crystal, symmetry, system, functional, remark, result
Au(001)/P4mm-PbTiO₃(001)/Au(001) junction in short circuit, -, "17 cation planes thick, ending in TiO2, fcc Au strained to fit the film, abrupt single-domain model", RPBE on r2SCAN+rVV10 geometries, "the same calculation in r2SCAN+rVV10 missed its lab check; the electrode is strained by up to 5.7%; sensitive to the k-mesh; a band edge is near the Fermi level in r2SCAN+rVV10, so carriers may spill into the film; includes any change in the interface's bonding", electron barrier change ΔΦn upon polarization switching (away from the electrode minus toward it) 0.85 eV
N on Si's site near the interface of pseudomorphic Si0.75Ge0.25 on Si(001), -, 0.3 Å into the Si0.75Ge0.25 from interface 1, r2SCAN, one site in one model; shallow levels aren't counted, thermodynamically stable charge state for EF at the Si₀.₇₅Ge₀.₂₅ valence band maximum 0.00 e; equilibrium charge state with EF at the conduction band edge of Si₀.₇₅Ge₀.₂₅ -1 e
β-Si₃N₄(0001) functionalized with 6.0 NH₂ and 6.0 NH per square nanometer, -, "reaction N-Ti(NMe2)3* + NH3 + NH3 → N-Ti(NH2)(NMe2)2* + HNMe2 + NH3 (co-reactant's ligand exchange; following N-H* + Ti(NMe2)4 → N-Ti(NMe2)3* + HNMe2; the grafted Ti is bonded to one NH of the surface), 1.50 nm² cell", r2SCAN+rVV10, not checked against measurements, "co-adsorption energy, both molecules, before reaction (negative = bound) -0.74 eV; reaction energy after byproduct desorption, relative to the separated reactants 0.12 eV; net energy change from isolated reactants to isolated products at the most favorable site examined -0.01 eV; energy of reaction with all products still adsorbed, relative to the isolated reactants -0.35 eV; joint desorption energy of the two gaseous products 0.47 eV"
baddeleyite (ZrO₂), -, "(Y_Zr–Cl_O) defect complex, charge -1, spin 1/2, on the O site with 3 Zr at a mean 2.09 Å, about C1 symmetry, nucleus: Cl with 2 Zr at 2.44 to 2.46 Å, 3 O at 2.62 to 2.75 Å and 1 Y at 2.67 Å, part of the defect, 2.46 Å from the atom with the most spin", r2SCAN on HSE06 geometries, -, net unpaired spin inside the atomic Voronoi polyhedron 0.013 electrons
amorphous In-Ga-Zn oxide (In:Ga:Zn = 1:1:2), -, "O atom (bonded to 1 Ga and 3 Zn; 3.50 Å from the defect) at an O vacancy holding one H (charge +1; as H on metal; the missing O was bonded to 2 Ga and 1 Zn; nearest metals Ga at 1.7 Å, Zn at 2.1 Å, Ga at 2.4 Å, Zn at 3.5 Å and Zn at 3.6 Å)", LAK on r2SCAN geometries, such values missed their lab check; a learned potential made the glass, ¹⁷O NMR quadrupolar coupling parameter C_Q -3.28 MHz
the reaction CH3CH2OH* → CH3CH2O* + H* on Ru(0001) precovered with 2.0 CH2CHCHCH2 per nm², -, 1.02 nm² cell, RPBE//rev-vdW-DF2, not checked against measurements, "surface reaction energy ΔE, each adsorbate in its own cell -0.49 eV"
clean Ta(110) single-crystal surface, -, "ordered monolayer of the thiol C12H10S (R-SH → RS* + ½ H2, R = biphenyl-4-yl), 3.72 molecules per nm², 2 per cell", rev-vdW-DF2, "not checked against measurements; a packing with broken molecules is lower, so the layer may not last", "per-molecule reaction energy ΔEr (from the uncoated surface and gaseous reactant, ΔEr < 0 favorable) -3.38 eV; area-normalized reaction energy with respect to the uncoated substrate and the vapor (negative values favorable) -12.6 eV/nm²"
vertically stacked bilayer of SnSSe over ZrS₂ (SnSSe ordered S-Sn-Se from below) at the midway point between AbC AbC and AbC BcA stacking, -, "sites lettered from the bottom, anions in capitals, strained to a common lattice", HSE06-D3(BJ) on r2SCAN+rVV10 geometries, not checked against measurements, change in electrostatic potential from the bottom vacuum to the top vacuum 306.2 mV
"Hf(NMe2)4 adsorbed on fluorinated hexagonal La2O3(0001), with 15.0 F per nm²", -, "coverage 0.83 per nm², intact", rev-vdW-DF2//r2SCAN+rVV10, "not checked against measurements; one of several forms of this termination; the surface is metastable, as it has a lower form", "adsorption energy, defined as E(adsorbate/surface) − E(surface) − E(free adsorbate) -1.51 eV"
"substitutionally O-doped InAlP₂ (P-4m2, 1.56% of P sites, 3.4×10²⁰ cm⁻³)", -, "ordered alloy, periodic array of neutral dopants, at the undoped r2SCAN lattice", r2SCAN, not checked against measurements, average linear lattice expansion if the cell were free to relax -0.175 %; eigenstrain along the c axis 0.247 %; strain normal to the c axis if the cell were allowed to relax -0.385 %; linear lattice strain per unit dopant concentration -5.13 Å^3; computed bandgap variation arising from impurity-induced lattice strain alone -0.031 eV
the reaction 6 AlH3(N(CH3)3)(g) + RuO4(g) → RuAl6(s) + 6 N(CH3)3(g) + 5 H2(g) + 4 H2O(g), -, -, r2SCAN+rVV10//rev-vdW-DF2, "this method missed its lab check, putting depositions too far uphill", "reaction energy (electronic) -9.37 eV; free energy of reaction, ΔGr, at 200 °C and a partial pressure of 1 bar for each gas -13.80 eV; free energy of reaction, ΔGr, at 300 °C and a partial pressure of 1 bar for each gas -14.80 eV; free energy of reaction, ΔGr, at 400 °C and a partial pressure of 1 bar for each gas -15.80 eV"
cubic Sc₂O₃, -, "(Hᵢ–Al_Sc) defect complex, charge +1, on the Sc site with 6 O at 2.12 Å, atom: O with 1 H at 0.99 Å, 1 Al at 2.06 Å, 3 Sc at 2.24 to 2.39 Å and 1 O at 2.60 Å, 1.0 Å from the defect", r2SCAN, -, ground-state partial charge on oxygen from Bader analysis -1.48 e; defect-induced change in the Bader charge on oxygen -0.10 e
substitutional Sb at a top-layer Al site of the Al-terminated NiAl(100) surface, -, -, BEEF-vdW on rescaled rev-vdW-DF2 geometries, "the same calculation in rev-vdW-DF2 missed its lab check on pure metals; the clean slab may be magnetic; run without spin, though it may be magnetic; metastable, as the impurity lies lower away from the site", formation energy of substitutional Sb at the Al site relative to SbH₃(g) − 3/2 H₂(g) and Al(s) -1.59 eV
the product complex of the gas-phase protolysis Sc(MeCp)3 + CH3OH → Sc(CH3O)(MeCp)2 + MeCpH, -, singlet; MeCpH: 1-methylcyclopentadiene, ωB97X-D3(BJ), -, r_H–C (bond formed during the reaction) 1.10 Å; MBO(H–C) for the bond formed during the reaction 0.89
reaction Cu(Me-amd)* + H* → Cu* + HMe-amd* on Al/Cu-terminated η2-CuAl(001) (axes b < c < a), -, "HMe-amd: N,N'-dimethylacetamidine, Me-amd: N,N'-dimethylacetamidinate", harmonic transition-state theory on r2SCAN+rVV10//rev-vdW-DF2, "the same calculation in rev-vdW-DF2 missed its lab check on barriers; the saddle is only one stage's, and another may be higher; DFT didn't follow the whole path", "log10(kf/s⁻¹) at 200 °C, per site at unit coverages -5.3; log10(kf/s⁻¹) at 300 °C, per site at unit coverages -2.3; log10(kf/s⁻¹) at 400 °C, per site at unit coverages -0.1; log₁₀(k_−1/s⁻¹), reverse step, per site with θ = 1 for each reacting adsorbate, T = 300 °C 2.9"
amorphous oxide with a metal composition of In:Ga:Zn = 2:3:1, -, "Ga atom (bonded to 4 O; 2.75 Å from the defect) at an O vacancy (charge +2; the missing O was bonded to 2 In, 1 Ga and 1 Zn; nearest metals In at 2.3 Å, In at 2.6 Å, Zn at 2.7 Å, Ga at 2.7 Å and In at 3.4 Å)", r2SCAN, such values missed their lab check; a learned potential made the glass, ⁷¹Ga quadrupolar coupling constant C_Q 24.3 MHz; electric field gradient asymmetry parameter 0.47
"near-interfacial V_O defect with one N atom added, a-SiO₂ on a-InGaZnO₄, model #2", -, 1.3 Å into the amorphous InGaZnO4 from interface 2, r2SCAN, one site in one model; a lower structure may be missing; the defect moves or rebonds away from this site; includes a wider rearrangement of the stack; not checked against measurements, "energy released on binding a free N atom, with the defect in charge state +2 both before and after 2.49 eV"
θ-Al₂O₃, C2/m, "(V_Al–N_O) defect complex, charge -3, spin 1/2, on the Al site with 4 O at a mean 1.77 Å and the O site with 3 Al at a mean 1.83 Å, about Cs symmetry, nucleus: Al with 4 O at 1.76 to 1.83 Å, 2.47 Å from the atom with the most spin, mean of 2 alike", DD-PBE0 on HSE06 geometries, the isotropic part lacks core polarization, ²⁷Al Fermi contact coupling A_iso -5.27 MHz; axial part b of the aluminum-27 hyperfine interaction (A∥ = A_iso + 2b) 0.66 MHz
gaseous FeCpMe(CO)2, -, name: dicarbonyl(cyclopentadienyl)(methyl)iron, ωB97M-V without VV10//ωB97X-D3(BJ), -, μ_tot 2.53 D
GaP, -, "(Zn_Ga–Cd_Ga) defect complex, charge -1, spin 1/2, about Cs symmetry, nucleus: Zn with 4 P at 2.34 to 2.39 Å, part of the defect, 2.36 Å from the atom with the most spin", PBEsol on HSE06 geometries, the isotropic part lacks core polarization, ⁶⁷Zn Fermi contact parameter a -5.91 MHz; axial component (A∥ − A_iso)/2 of the ⁶⁷Zn hyperfine tensor 2.43 MHz
NiSi, Pnma, "randomly placed Cl atoms on Si sites, 6.2 per 100 lattice sites, or 12% of the Si sites", LDA on PBEsol geometries, -, density of states at the Fermi level 0.35 states/(eV atom)
polar orthorhombic (Pca21) HfO2 with Lu on 6.25% of the cation sites and compensating vacancies on 1.56% of the O sites, -, "(111) film at +2% biaxial strain, one quasi-random Hf30Lu2O63 cell, uniform polarization reversal through the tetragonal structure", r2SCAN+rVV10, -, volume per cation site at the transition state 33.82 Å^3; computed band gap (at the transition state) 4.20 eV
Si(110) slab with H atoms on the remaining surface sites, -, "band of the Si-H stretch of SiH bonded to three Si (mixed with the As-H stretch of AsH2 bonded to Si; 3 modes per cell) at the reacting site after the step AsH3(g) → AsH2* + H* (at two bonded surface atoms (bare Si and bare Si)), 1.3 nm² cell", PBEsol, not checked against measurements; the product may have lower forms, infrared band strength per cell for out-of-plane polarisation 15 km/mol
wurtzite GaN with 25% Cr on the cation sublattice, -, "stress-free, one quasi-random Ga36Cr12N48 cell, lowest unconstrained path found for polarization reversal in 48 formula units", PBEsol, "not checked against measurements; a structure has almost no gap, so the k-mesh may be too coarse; an electronic state is unsure", energy barrier for polarization reversal 94.5 meV per formula unit
ZnO, -, "(V_Zn–N_O) defect complex, net spin 2 μB at charge +1 and 1 μB at charge 0, in a metastable form at charge +1", HISS, "one charge is never the lowest (negative U); from an extrapolated curve; such barriers missed their lab check, and real ones can be far lower", "classical electron capture barrier at charge +1 from the configuration coordinate diagram 0.06 eV; Marcus activation energy for electron capture by the defect in charge state +1 0.05 eV; nonradiative hole capture barrier in the Marcus approximation, charge state 0 before capture 0.11 eV"
amorphous In-Zn mixed oxide with a molar In-to-Zn ratio of 1:1, -, "In atom (neighbours O at 2.12, 2.17, 2.19, 2.20, 2.22 and 2.36 Å; nearest metal Zn at 3.02 Å), defect-free, quenched sample 6", LAK ΔSCF on r2SCAN geometries, not checked against measurements; a learned potential made the glass, XPS chemical shift ΔEb of the In 3d level relative to its mean in the defect-free film -0.05 eV
reaction Ir(EtCp)(chd)* → Ir(cyclo[C(CHCH3)CHCHCHCH])(chd)* + H* on Ir(111) precovered with 5.6 NH per nm², -, "1.61 nm² cell, chd: 1,3-cyclohexadiene", harmonic transition-state theory on RPBE//rev-vdW-DF2, "the layer rearranges into a lower form than its reference; the barrier may be too high, as the path starts above the reactants' lowest state; counts from the reactant's rearranged layer; the top may be too high, as its layer is in a higher form than the reactant's; the search may have missed a lower arrangement of the layer; may be too fast, as any rise to the separated fragments isn't counted; the reactant is unbound in this method, so this means little", log10 k_fwd (s⁻¹) at 200 °C -3.8; log10 k_fwd (s⁻¹) at 300 °C -1.0; log10 k_fwd (s⁻¹) at 400 °C 1.0
hexagonal NbSi₂, P6₂22, C trapped at a vacancy of Si, RPBE on rescaled r2SCAN geometries, not checked against measurements, log10 of the vacancy concentration per host atom required to trap 50% of the C at 100 °C -23.5; log10 of the vacancy concentration per host atom required to trap 50% of the C at 400 °C -13.3; log10 of the vacancy concentration per host atom required to trap 50% of the C at 800 °C -8.6
"loss of one H atom from adsorbed CH₃CH₂OH to the Mo(110) surface, leaving CH₃CH₂O* and H*, at a CH₂CHCHCH₂ precoverage of 1.8 per nm²", -, 1.12 nm² cell, harmonic transition-state theory on r2SCAN+rVV10//rev-vdW-DF2, the same calculation in rev-vdW-DF2 missed its lab check on clean surfaces' barriers; the layer has a lower arrangement that the search missed, "log10 k_fwd (s⁻¹) at 200 °C 12.3; log10 k_fwd (s⁻¹) at 300 °C 12.5; log10 k_fwd (s⁻¹) at 400 °C 12.7; log₁₀(k_−1/s⁻¹), reverse step, per site with θ = 1 for each reacting adsorbate, T = 300 °C -5.0"
a shorted capacitor of tetragonal (P4mm) PbTiO3 (001) on SrO-ended SrRuO3(001) and under SrO-ended SrVO3(001), -, "17 cation planes thick, ending in TiO2, cubic perovskite SrRuO3 and cubic perovskite SrVO3 strained to fit the film, abrupt single-domain model, polarized away from the top interface", PBEsol with a finer k-mesh on r2SCAN+rVV10 geometries, "the same calculation in HSE06 missed its lab check; carriers spilled into the film in r2SCAN+rVV10, so barriers and fields reflect a pinned band edge, not the interface", EC − EF at the interface that the polarisation points away from 0.84 eV; n-type SBH (polarization into the interface) -0.21 eV; p-type SBH (polarization away from the interface) 0.77 eV; hole Schottky barrier height with polarization pointing toward the interface 1.82 eV
GaN(0001) with an overlayer of Al₂O₃, -, "Ga atom (bonded to 1 O at 1.91 Å, 2 N at 1.92 to 1.93 Å and 1 F at 1.95 Å; bonded to the added F; 0.6 Å into the GaN from the interface at the Ga face (0001) of GaN) at an N vacancy with added F (charge 0; 0.4 Å into the GaN from the interface at the Ga face (0001) of GaN) in a stack", HSE06, one small model of the interface; the glass has partly ordered, "gallium partial atomic charge (IAO scheme, ground state) 1.02 e"
"surface-bound SiF₃CH₃ on (210)-oriented HfSi (silicon termination, axial lengths b < c < a)", -, -, optB88-vdW//rev-vdW-DF2, the same calculation in rev-vdW-DF2 missed its lab check on binding energies, harmonic Gibbs free energy of adsorption at 10 Pa and 200 °C 0.54 eV; harmonic Gibbs free energy of adsorption at 10 Pa and 300 °C 0.77 eV; harmonic Gibbs free energy of adsorption at 10 Pa and 400 °C 1.00 eV